{"formula": "Co3Cu3S8", "sg": "#166", "case": "neutral Cu on the Co site, 28-atom cell, from the pure elements", "xc": "PBEsol", "defect formation energy [eV]": 1.6}
{"formula": "In4GaAs5(11-20) surface", "sg": "#160", "case": "8.5 Å film", "xc": "HSE06", "ionization potential [eV]": 5.3}
{"formula": "TiPdIn", "case": "(10-10) thin film, about 8 Å thick, with Zn for the outermost In", "xc": "r2SCAN", "density of states within about 0.2 eV of the Fermi level [states/eV per atom]": 1.129}
{"formula": "La3PdZn(110) surface", "sg": "#12", "case": "10.4 Å film", "xc": "SG4", "work function [eV]": 2.7}
{"formula": "GaAlPSb", "sg": "P3m1", "xc": "HSE06", "theoretical widest gap near the Fermi level [eV]": 0.207, "theoretical gap between filled and empty levels [eV]": 0.207}
{"formula": "SbP", "sg": "#2", "case": "2D sheet, 4 layers", "xc": "r²SCAN+D3(BJ)", "remark": "doubtful", "work function [eV]": 4.5}
{"formula": "MgIrRhAl(110) surface", "sg": "#216", "case": "6.4 Å film", "xc": "r2SCAN", "work function [eV]": 4.5}
{"formula": "Na4AgI5", "sg": "#166", "case": "neutral vacant I site (site 1 of 3), 30-atom cell, from the pure elements", "xc": "PBEsol", "defect formation energy [eV]": 3.6}